Calculated properties

1. cubic F7 Fe1 Li4 [F-43m, cubic]: PBE+U E_f -3.0 eV atom⁻¹
2. monoclinic Mo1 Si6 W2 [C2/m, monoclinic]: r2SCAN meta-GGA (remark: without LO-TO splitting) highest Γ-point phonon frequency 454 cm-1
3. orthorhombic Ir2 P3 Ru1 Sc3 [Amm2, orthorhombic], +1% equibiaxial strain in (010): DFT (PBEsol) maximum first-shell P–neighbour separation r_max 2.724 Å, strain perpendicular to the (010) plane -0.680 %
4. Ni2CuZn3 [P4/mmm], -1% biaxial strain in the (110) plane: DFT (PBEsol) calculated bandgap energy 0.0 eV